First-principles data

WNb<sub>2</sub>C<sub>3</sub> (tungsten niobium carbide) (Cm) was studied in r²SCAN+SOC, where its energy of formation equals -0.22 eV/atom.